| Crystal | System | Functional | Remark | Result |
|---|---|---|---|---|
| hydrogenated amorphous carbon (a-C:H) with 36% H (modelled as C96H54) | one Ne atom, at one cell's lowest site, centred 2.69 Å from the nearest atom of the undisturbed glass, closest contact Ne to H 2.70 Å, at rest | r²SCAN+rVV10 | the glass is a bond-switching model | Bader effective charge of neon -0.02 e; largest shift in position of a host atom 0.01 Å; ΔE_strain of the amorphous host 0.00 eV |
| low-density amorphous form of SiO2 | one Ne atom, TS geometry at one supercell's bottleneck, centred 2.95 Å from the nearest atom of the empty host, with a closest Ne–O contact of 2.96 Å | r²SCAN+rVV10 | the glass is a bond-switching model; the top is approximate, as no saddle converged | Bader effective charge of neon -0.01 e; largest shift in position of a host atom 0.01 Å; ΔE_strain of the amorphous host 0.00 eV |
| methyl-terminated OSG (SiCOH) with Me/Si = 1.0 (Si22C22O33H66 cell) | one Ne atom, at rest in the deepest energy well of a single cell, centered 2.37 Å from the closest atom of the undisturbed matrix, with a closest contact of 2.54 Å between Ne and H | r²SCAN+rVV10 | the glass is a bond-switching model | Bader effective charge of neon -0.02 e; largest shift in position of a host atom 0.18 Å; ΔE_strain of the amorphous host 0.01 eV |
| a-Si3N4 | one Ne atom, at the TS, bottleneck of one cell, ring = 5 Si + 5 N, d(bottleneck center–nearest atom) = 2.01 Å in the unperturbed host, guest–host d_min = 2.23 Å for Ne···N | r²SCAN+rVV10 | a learned potential made the glass | Bader effective charge of neon -0.09 e; largest shift in position of a host atom 0.26 Å; ΔE_strain of the amorphous host 0.67 eV |
| a-Si2N2O | one Ne atom, at rest in the deepest energy well of a single cell, centered 3.19 Å from the closest atom of the undisturbed matrix, with a closest contact of 3.19 Å between Ne and O | r²SCAN+rVV10 | a learned potential made the glass | Bader effective charge of neon -0.02 e; largest shift in position of a host atom 0.00 Å; ΔE_strain of the amorphous host 0.00 eV |
| methylated silica glass (SiCOH) with three Si atoms for every two methyl groups (simulation cell Si27C18O45H54) | one Ne atom, at rest in the deepest energy well of a single cell, centered 2.35 Å from the closest atom of the undisturbed matrix, with a closest contact of 2.49 Å between Ne and H | r²SCAN+rVV10 | the glass is a bond-switching model | Bader effective charge of neon -0.02 e; largest shift in position of a host atom 0.15 Å; ΔE_strain of the amorphous host 0.01 eV |
| a-AlN | one Ne atom, at the TS, bottleneck of one cell, ring = 5 Al + 5 N, d(bottleneck center–nearest atom) = 1.32 Å in the unperturbed host, guest–host d_min = 2.22 Å for Ne···N | r²SCAN+rVV10 | a learned potential made the glass; bonds of the glass change | Bader effective charge of neon -0.11 e; largest shift in position of a host atom 1.44 Å; ΔE_strain of the amorphous host 1.78 eV; deformation energy E_def remaining after guest removal 0.04 eV |
| carbon-bridged OSG (SiCOH) with bridging CH2:O = 1:3 (model Si32C16O48H32) | one Ne atom, at rest in the deepest energy well of a single cell, centered 2.53 Å from the closest atom of the undisturbed matrix, with a closest contact of 2.58 Å between Ne and H | r²SCAN+rVV10 | the glass is a bond-switching model | Bader effective charge of neon -0.02 e; largest shift in position of a host atom 0.07 Å; ΔE_strain of the amorphous host 0.00 eV |
| hydrogenated amorphous silicon, with 10% H (modelled as H12Si108) | one Ne atom, at one cell's lowest site, centred 2.24 Å from the nearest atom of the undisturbed glass, closest contact Ne to H 2.36 Å, at rest | r²SCAN+rVV10 | a learned potential made the glass | Bader effective charge of neon -0.04 e; largest shift in position of a host atom 0.12 Å; ΔE_strain of the amorphous host 0.01 eV |
| a-Si4O5N2 | one Ne atom, at the transition state in one cell's bottleneck window, ringed by 7 silicon, 3 nitrogen and 4 oxygen atoms, centered 2.17 Å from the nearest atom of the unperturbed matrix, closest approach 2.34 Å between neon and oxygen | r²SCAN+rVV10 | a learned potential made the glass; the top is approximate, as no saddle converged | Bader effective charge of neon -0.05 e; largest shift in position of a host atom 0.21 Å; ΔE_strain of the amorphous host 0.21 eV |
| amorphous HfSiO4 | one Ne atom, at one cell's lowest site, centred 3.21 Å from the nearest atom of the undisturbed glass, closest contact Ne to O 3.21 Å, at rest | r²SCAN+rVV10 | a learned potential made the glass | Bader effective charge of neon -0.01 e; largest shift in position of a host atom 0.01 Å; ΔE_strain of the amorphous host 0.00 eV |
| amorphous silicon oxycarbide with 9% C and no H (modelled as Si42C10O64) | one Ne atom, at one cell's lowest site, centred 2.92 Å from the nearest atom of the undisturbed glass, closest contact Ne to O 2.93 Å, at rest | r²SCAN+rVV10 | the glass is a bond-switching model | Bader effective charge of neon -0.01 e; largest shift in position of a host atom 0.01 Å; ΔE_strain of the amorphous host 0.00 eV |
| phosphosilicate glass with one P to eight Si (modelled as Si32P4O74) | one Ne atom, at one cell's bottleneck, in a ring of 9 Si, 1 P and 10 O atoms, centred 2.21 Å from the nearest atom of the undisturbed glass, closest contact Ne to O 2.49 Å, at the transition state | r²SCAN+rVV10 | the glass is a bond-switching model | Bader effective charge of neon -0.03 e; largest shift in position of a host atom 0.29 Å; ΔE_strain of the amorphous host 0.10 eV |
| amorphous carbon-doped silicon oxide (SiCOH) with a methyl/Si molar ratio of one third (represented by Si30C10O55H30) | one Ne atom, at rest in the deepest energy well of a single cell, centered 3.03 Å from the closest atom of the undisturbed matrix, with a closest contact of 3.04 Å between Ne and O | r²SCAN+rVV10 | the glass is a bond-switching model | Bader effective charge of neon -0.01 e; largest shift in position of a host atom 0.02 Å; ΔE_strain of the amorphous host 0.00 eV |
| amorphous Si36F8O68 representing fluorosilicate glass (SiOF) with 7 at.% F | one Ne atom, at the TS, bottleneck of one cell, ring = 11 Si + 11 O, d(bottleneck center–nearest atom) = 2.17 Å in the unperturbed host, guest–host d_min = 2.53 Å for Ne···O | r²SCAN+rVV10 | the glass is a bond-switching model | Bader effective charge of neon -0.02 e; largest shift in position of a host atom 0.40 Å; ΔE_strain of the amorphous host 0.11 eV |
| amorphous Si46N32C26H28 (SiCN:H, [H] = 21 at.%) | one Ne atom, at rest in the deepest energy well of a single cell, centered 2.35 Å from the closest atom of the undisturbed matrix, with a closest contact of 2.38 Å between Ne and H | r²SCAN+rVV10 | the glass is a bond-switching model | Bader effective charge of neon -0.03 e; largest shift in position of a host atom 0.03 Å; ΔE_strain of the amorphous host 0.00 eV |